Simulation summary

Compound & Space group & Method & Result & experimental value \\
\hline
MnCrVO$_6$ & P2$_1$ & r2SCAN+U & theoretical lowest direct bandgap 0.84 eV & - \\
TeSe & P1 & DFT (r2SCAN) & theoretical lowest direct bandgap 0.97 eV & Se0.5Te0.5 (alloy, P3121): optical gap = 0.75 eV (approximate, nominal composition, optical absorption) \\
SiTeS & P21/c & hybrid DFT (HSE06) & theoretical lowest direct bandgap 2.59 eV & - \\
Lu$_2$GeO$_5$ & C2/c & hybrid DFT (HSE06) & theoretical lowest direct bandgap 5.55 eV & - \\
GaN & P42/mnm & hybrid DFT (HSE06) & theoretical lowest direct bandgap 3.19 eV; density 5.84 g/cm^3; decomposition energy (negative if stable) 51 meV atom⁻¹ & GaN (hexagonal, P63mc): band gap = 3.36 eV (300 K); GaN (wurtzite, P63mc): density = 6.15 g/cm³ (300 K) \\
RaSi$_4$O$_9$ & P321 & hybrid DFT (HSE06) & theoretical lowest direct bandgap 6.29 eV; density 4.77 g/cm^3; decomposition energy (negative if stable) 52 meV atom⁻¹ & - \\
HgAl$_2$SiAs$_4$ & I$\bar{4}$2m & hybrid DFT (HSE06) & theoretical lowest direct bandgap 1.83 eV; bandgap calculated with spin–orbit coupling (SOC) 1.71 eV; density 5.17 g/cm^3; decomposition energy (negative if stable) 12 meV atom⁻¹ & - \\
CuZnVO$_4$ & R3 & r2SCAN+U & theoretical lowest direct bandgap 1.40 eV & - \\